Calculations on the (01-12) surface of Sc2TaRe3 in R-3m with DFT (r2SCAN) yield a surface energy σ of 2.80 J m⁻².
With DFT (r2SCAN), we obtain for Ti2W2Pt2C3 in P-3m1 a density of 13.60 g cm⁻³, an atomisation energy per atom of 7.10 eV/atom and an electronic density of states at the Fermi level N(EF) of 0.524 per eV per atom.
Calculations on Li2TlMgSbSe4 in Cm with r2SCAN+rVV10 yield an enthalpy of formation of -0.94 eV/atom.
Calculations on the (116) surface of Pd4Pt2Au3Bi in I4/mmm with r2SCAN+rVV10 yield a workfunction of 4.99 eV.
With DFT (r2SCAN), we obtain for Zn2NiO4 in C2/m a density of 5.98 g cm⁻³, an E_hull (compound itself excluded from the hull) of 15 meV per atom and an atomisation energy per atom of 4.04 eV/atom.
With RPBE, we obtain for the (110) surface of Ba3GaO in Pm-3m (remark: on (110), next to Ba and Ga) a dissociation barrier of adsorbed N2 (RPBE) of 1.44 eV, a dissociative adsorption barrier of gas-phase N2 (RPBE) of 1.05 eV, a final-state energy EFS for N2 dissociation (adjacent fragments, RPBE) of -0.42 eV and an ETS for N2 dissociation in RPBE of 1.05 eV.
With DFT (r2SCAN), we obtain for LiLa4Zn3 in I4/mmm a density of 5.83 g cm⁻³, an E_hull (compound itself excluded from the hull) of 13 meV per atom, an atomisation energy per atom of 2.96 eV/atom and an electronic density of states at the Fermi level N(EF) of 0.90 per eV per atom.
With DFT (r2SCAN), we obtain for the (10-11) surface of Hf5Sb3 in P63/mcm a workfunction of 3.73 eV.
Calculations on RbKNb2O6 in P4/mmm with DFT (r2SCAN) yield a V/N of 16.7 Å^3/atom.
Calculations on the (2-1-13) surface of HgCd5Te6 in P31m with r2SCAN+rVV10 yield a surface energy σ of 0.44 J m⁻².
Calculations on ZrCuGa in F-43m with r2SCANh yield a V/N of 17.6 Å^3/atom.
Calculations on Sr3Cu2Al2O5Se2 in I4/mmm with DFT (r2SCAN) yield a density of 5.63 g cm⁻³, an E_hull (compound itself excluded from the hull) of 43 meV per atom and an atomisation energy per atom of 5.26 eV/atom.